* monoclinic PtY6Te5 (C2/m, No. 12): r²SCAN+rVV10 450 nm reflectance 27 %, 550 nm reflectance 26 %, 633 nm reflectance 28 %, 650 nm reflectance 29 %
* K2PdTeS (Imm2): r²SCAN+rVV10 closest Pd–S contact distance 2.42 Å, closest Pd–Te contact distance 2.61 Å, closest K–S contact distance 3.24 Å
* orthorhombic UBrF2 (Cmcm, No. 63): r²SCAN+U effective DOS Nv (T = 300 K) 2.5e+21 cm⁻³, energy separation to the next valence band of the same spin 0.00 eV, separation of the valence-band edges of the two spin channels 2.50 eV
* tetragonal SnRh2BaGe (I4mm, No. 107): r2SCAN meta-GGA resistivity × MFP, worst axis 35.2 ×10⁻¹⁶ Ω m²